First-principles data

According to r²SCAN, orthorhombic AgPdO$_2$ [#53] has a mean atomic volume of 13.5 Å³ per atom.